Calculated properties

C2/m Nb6C5(021) on F-43m ZnSe(110) | r2SCAN+rVV10 | minimum interfacial distance 2.01 Å | interfacial dipole shift -1.15 eV
α-GaGeTe(0001) with an orthorhombic CuTe(001) overlayer | r2SCAN+rVV10 | minimum interfacial distance 3.85 Å | interfacial dipole shift -0.0291 eV
cubic GaAs(100) with a cubic CdS(100) overlayer, coincidence cell 2 | r2SCAN+rVV10 | minimum interfacial distance 2.40 Å | interfacial dipole shift 0.781 eV
hexagonal Si<sub>3</sub>N<sub>4</sub>(10-10) with a face-centered cubic Ag(111) overlayer, coincidence cell 3 | r2SCAN+rVV10 | minimum interfacial distance 2.21 Å | interfacial dipole shift -2.20 eV
P42/mnm MoO2(100) on Fm-3m Li2O(111), fit 2 | r2SCAN+rVV10 | minimum interfacial distance 2.02 Å | interfacial dipole shift 2.09 eV
tetragonal BPO<sub>4</sub>(100) with a cubic LaSb(100) overlayer | r2SCAN+rVV10 | minimum interfacial distance 2.68 Å | interfacial dipole shift 0.349 eV
Fm-3m Ag(111) on P63/mmc ScAl3C3(0001) | r2SCAN+rVV10 | minimum interfacial distance 2.73 Å | interfacial dipole shift 2.12 eV
P6/mmm ZrB2(0001) on P-3m1 SrZn2P2(0001) | r2SCAN+rVV10 | minimum interfacial distance 2.65 Å | interfacial dipole shift 0.618 eV
cubic BeS(110) with a tetragonal BaNb<sub>4</sub>O<sub>6</sub>(001) overlayer | r2SCAN+rVV10 | minimum interfacial distance 2.72 Å | interfacial dipole shift -0.972 eV
tetragonal AlInP<sub>2</sub>(001) [zincblende (100)] with a cubic C(100) overlayer | r2SCAN+rVV10 | minimum interfacial distance 1.82 Å
tetragonal AcOBr(001) with a hexagonal HfB<sub>2</sub>(10-11) overlayer | r2SCAN+rVV10 | minimum interfacial distance 3.04 Å | interfacial dipole shift 0.666 eV
rhombohedral IrF<sub>3</sub>(0001) with a γ′-Cu<sub>3</sub>Al(001) overlayer | r2SCAN+rVV10 | minimum interfacial distance 1.74 Å | interfacial dipole shift -1.84 eV
anti-Ruddlesden–Popper Ca<sub>4</sub>Bi<sub>2</sub>O(001) with an orthorhombic Cu<sub>2</sub>SnTe<sub>3</sub>(010) overlayer | r2SCAN+rVV10 | minimum interfacial distance 2.81 Å | interfacial dipole shift 0.861 eV
rhombohedral TiNb<sub>3</sub>O<sub>6</sub>(10-11) with a fcc Au(111) overlayer | r2SCAN+rVV10 | minimum interfacial distance 2.18 Å | interfacial dipole shift 0.647 eV
trigonal La<sub>2</sub>O<sub>3</sub>(0001) with an orthorhombic Pd<sub>3</sub>Te<sub>2</sub>(110) overlayer | r2SCAN+rVV10 | minimum interfacial distance 2.21 Å | interfacial dipole shift 0.937 eV
cubic Cu<sub>3</sub>TaS<sub>4</sub>(100) with a fcc Cu(100) overlayer, coincidence cell 2 | r2SCAN+rVV10 | minimum interfacial distance 2.31 Å | interfacial dipole shift -0.0246 eV
trirutile ZnSb<sub>2</sub>O<sub>6</sub>(100) with a WC-type MoP(10-10) overlayer | r2SCAN+rVV10 | minimum interfacial distance 1.57 Å | interfacial dipole shift -0.877 eV
zircon-type GdVO<sub>4</sub>(100) with a hexagonal NbAu<sub>2</sub>(10-10) overlayer | r2SCAN+rVV10 | minimum interfacial distance 1.93 Å | interfacial dipole shift -0.439 eV
Cmcm YSi(010) on Cmcm La3TaO7(001) | r2SCAN+rVV10 | minimum interfacial distance 2.15 Å | interfacial dipole shift -0.193 eV
SiO<sub>2</sub>(101) (P4<sub>1</sub>2<sub>1</sub>2) with an orthorhombic Pd<sub>2</sub>B(101) overlayer | r2SCAN+rVV10 | minimum interfacial distance 1.34 Å
cubic CoAl<sub>2</sub>O<sub>4</sub>(110) with a bcc Nb(110) overlayer | r2SCAN+rVV10 | minimum interfacial distance 2.15 Å | interfacial dipole shift 0.348 eV
cubic Si(100) with a cubic ZnSe<sub>2</sub>(100) overlayer | r2SCAN+rVV10 | minimum interfacial distance 2.25 Å | interfacial dipole shift -0.243 eV
Pm-3m ScAl3(110) on P-3m1 CaMg2N2(10-11) | r2SCAN+rVV10 | minimum interfacial distance 1.84 Å | interfacial dipole shift 2.50 eV
P63/mmc V2AlC(0001) on P42/nmc ZrO2(001) | r2SCAN+rVV10 | minimum interfacial distance 1.98 Å | interfacial dipole shift 0.853 eV
cubic Rb<sub>3</sub>AuO(110) with a fcc Pd(110) overlayer | r2SCAN+rVV10 | minimum interfacial distance 1.94 Å | interfacial dipole shift 3.61 eV
P4/mmm TiAl(110) on P-3m1 MgBe2N2(10-11) | r2SCAN+rVV10 | minimum interfacial distance 2.17 Å | interfacial dipole shift 1.76 eV
tetragonal Bi<sub>2</sub>OS<sub>2</sub>(001) with an α-Al(100) overlayer | r2SCAN+rVV10 | minimum interfacial distance 2.38 Å | interfacial dipole shift 0.361 eV
P63/mmc Os(10-10) on P6222 CrSi2(10-10) | r2SCAN+rVV10 | minimum interfacial distance 2.32 Å
hexagonal WSe<sub>2</sub>(0001) with a cubic BP(111)B overlayer | r2SCAN+rVV10 | minimum interfacial distance 3.45 Å | interfacial dipole shift 0.599 eV
I4/m Hf5Te4(110) on F-43m AlP(110) | r2SCAN+rVV10 | minimum interfacial distance 2.58 Å | interfacial dipole shift -1.22 eV
I41/amd YSi2(001) on Fm-3m CaSe(100) | r2SCAN+rVV10 | minimum interfacial distance 2.80 Å | interfacial dipole shift 0.896 eV
Fm-3m Al(110) on Cmm2 V2MoO8(010) | r2SCAN+rVV10 | minimum interfacial distance 1.87 Å | interfacial dipole shift -1.83 eV